Compound, Symmetry, Functional, Unscreened Drude ħω_p [eV], Minimum unscreened plasma energy over polarizations [eV], Lowest volume plasmon energy E_p [eV], Q_LSP (−ε′/ε″) at 633 nm, Solar absorptance of an opaque sample [%], Light transmittance τ_v of a 10 nm layer [%]
Sc3Ni2Zn9, "Immm, No. 71", r2SCAN meta-GGA, 4.14, 3.90, 13.34, 0.51, 35, 31